First-principles data

Calculations on Pb4GeTe5 (#79) with AM05 (remark: doubtful: it includes the strain energy of another functional's geometry) yield a formation energy of -0.32 eV per atom. With vdW-DF2, we obtain for a CoNdSb2(100) slab (#129) (4.3 Å film) a density of states within about 0.2 eV of the Fermi level of 1.150 states/eV per atom and a largest spin moment on one atom of 3.032 μB. With LDA, we obtain for a two-dimensional crystal of VMoS3Se (#6) (1 layer) a density of states within about 0.2 eV of the Fermi level of 0.630 states/eV per atom. With HSE, we obtain for the point defect Br_{Te} (site 4 of 4) in ordered CdS0.125Te0.875 (#38) (1 in 14) a theoretical widest gap near the Fermi level of 1.325 eV and a theoretical gap between filled and empty levels of 0.000 eV. With PBEsol+DMFT, we obtain for Bi substituting for Fe in Co2FeSi (Fm-3m) (25% Bi) a largest lasting moment of a d shell in the paramagnet of 2.477 μB and a largest instantaneous moment of a d shell of 2.687 μB. With r²SCAN, we obtain for a neutral C vacancy (site 1 of 2) in a sheet of ZnB2C8N8 (19-atom cell) (remark: doubtful) an ionization potential of 9.53 eV. With N12, we obtain for the point defect Sb_{In}^× (site 6 of 6) in In6P2AsSb3 (#6) (24-atom cell, from the pure elements) (remark: doubtful: it includes the strain energy of another functional's geometry) a formation energy of 1.10 eV. Calculations on a Bi2O3(010) slab (#60) (10.4 Å film) with GGA-PBEsol yield a surface energy of 0.27 J/m². Calculations on Cu4Ni4Pt (#139) with GGA-PBEsol (remark: without LO-TO splitting) yield a highest zone-center phonon frequency of 263 cm⁻¹. With HSE, we obtain for IrRuLaB2 (#119) a density of states within about 0.4 eV of the Fermi level of 0.218 states/eV per atom. With LDA, we obtain for Sn3InAg4Au2 (#38) (remark: doubtful: it includes the strain energy of another functional's geometry) an energy of mixing from AuAg2In2 and AuAg2Sn2 in the I4mm structure of 7.381 meV/atom. Calculations on Ga5AlAg2Ca2 (#38) with r²SCAN yield a formation energy of -0.35 eV per atom. With r²SCAN, we obtain for the point defect Au_{Zr} in K2NiF4-type ZrBa2O4 (1 in 5) a lattice constant a of 4.201 Å, a lattice constant c of 13.37 Å, a mean distance from the doped site to its 6 nearest neighbours of 2.109 Å and a change in volume per atom of -0.608 %. With SevenNet-0 (machine-learned potential), we obtain for a Ca2SrTe3(010) slab (#71) (12.8 Å film) a surface energy of 0.24 J/m². With r²SCAN, we obtain for the point defect Cd_{La} (site 1 of 2) in cubic La2O3 (#206) (1 in 16) a net spin moment of the cell of 1 μB and a largest spin moment on one atom of 0.139 μB. With GGA-PBEsol, we obtain for the point defect I_{Te} in CuSc6Te2 (#189) (1 in 6) a density of states within about 0.4 eV of the Fermi level of 1.073 states/eV per atom.